First-principles data

VS2 (P42/mnm) was studied in OFR2, where its average DOS within approximately ±0.2 eV of the Fermi level equals 0.843 states/eV per atom.